Computed values

crystal & symmetry & system & functional & remark & result \\
\hline
Al$_2$Ti & Cmmm, No. 65 & randomly distributed substitutional Ti on Al sites, 6.2 per 100 lattice sites, or 9% of the Al sites, begun with parallel moments & DFT (PBEsol) & relaxed without spin & minimum Ti–Ti nearest-neighbor distance 2.68 Å; d$_{min}$(Ti–Al) 2.69 Å; minimum Al–Al nearest-neighbor distance 2.69 Å \\
the reaction W((CH3)3CN)2(N(CH3)2)2(g) + CH3CH2OH(g) → W(s) + 2 CH3NCH2(g) + CH3CHO(g) + 2 CH3CN(g) + 4 CH4(g) & - & - & optB88-vdW//rev-vdW-DF2 & this method missed its lab check, putting depositions too far uphill & reaction energy without zero-point or thermal corrections 3.85 eV; free energy change of the reaction at 200 °C, 1 bar of each gas -1.95 eV; free energy change of the reaction at 300 °C, 1 bar of each gas -3.02 eV; free energy change of the reaction at 400 °C, 1 bar of each gas -4.07 eV \\